Simulation summary

Compound, System, Method, Remark, Bond distance of the new Si-O bond in the product state [Å]
"a-SiO₂ surface, OH coverage 4.1 nm⁻²", "reaction O-H* + SiH3(NiPr2) → O-SiH3* + HNiPr2 (first ligand exchange), A = 1.45 nm² per surface cell", r²SCAN+rVV10, one patch of a glass that a learned potential made; the reference surface relaxed to a lower form, 1.66